r²SCAN-L predicts that Ta3Nb4Ir6 in R-3m has a density of states within about 0.4 eV of the Fermi energy of 0.832 states/eV per atom.
PBEsol gives Y3As2Bi in P-3m1 (P-3m1 order with 33% unlike pairs) a density of states within about 0.4 eV of the Fermi energy of 0.240 states/eV per atom.
GFN1-xTB (tight binding) predicts that Ge13C3 in R3m has a density of states within about 0.4 eV of the Fermi energy of 0.110 states/eV per atom.
PBEsol gives Hf6NO in P-3 (-1% biaxial strain in the (0001) plane) a density of states within about 0.4 eV of the Fermi energy of 0.539 states/eV per atom, an energy difference ΔE with respect to the unstrained lattice of 3.057 meV per atom and an avg. in-plane stress (+ = tension) of -2.980 GPa.
PBEsol gives Ti4Ag3AuCd8 in I4/mmm (on the lattice of Ti4Ag3AuZn8) a density of states within about 0.4 eV of the Fermi energy of 0.952 states/eV per atom.
r²SCAN+D3(BJ) gives ordered Sn0.5Ge0.4375Si0.0625 in P3m1 a density of states within about 0.4 eV of the Fermi energy of 0.117 states/eV per atom.
HSE03 gives MnCo2Fe9 in P4/mmm (remark: doubtful: the cell isn't fully relaxed) a density of states within about 0.4 eV of the Fermi energy of 0.518 states/eV per atom, a spin polarization near the Fermi level of -52.09 % and a highest spin magnetic moment among all atomic sites of 3.732 Bohr magnetons.
r2SCAN gives YAl12 in Fm-3m a density of states within about 0.4 eV of the Fermi energy of 0.187 states/eV per atom, a Voigt–Reuss–Hill shear modulus of 15.09 GPa, a VRH-averaged elastic modulus E of 41.52 GPa, an elastic constant C11 of 59.01 GPa, an elastic constant C12 of 53.67 GPa and an elastic constant C44 of 38.45 GPa.
SOGGA predicts that Fe9Al2Ga in C2/m (C2/m order) has a density of states within about 0.4 eV of the Fermi energy of 1.008 states/eV per atom, a spin polarization near the Fermi level of -24.07 % and a highest spin magnetic moment among all atomic sites of 2.342 Bohr magnetons.
WC gives TiN in P-6m2 a density of states within about 0.4 eV of the Fermi energy of 0.657 states/eV per atom, a spin polarization near the Fermi level of 17.73 % and a highest spin magnetic moment among all atomic sites of 0.309 Bohr magnetons.
GFN1-xTB (tight binding) predicts that GeSi3C3Sn in P3m1 (-3% uniaxial strain along [0001]) has a density of states within about 0.4 eV of the Fermi energy of 0.070 states/eV per atom, an energy difference ΔE with respect to the unstrained lattice of 10.50 meV per atom and a uniaxial stress (tension positive) of -8.049 GPa.
PBEsol gives Mg4GaPb in R-3m a density of states within about 0.4 eV of the Fermi energy of 0.357 states/eV per atom and a ΔE vs. P4/mmm order of -1.404 meV per atom.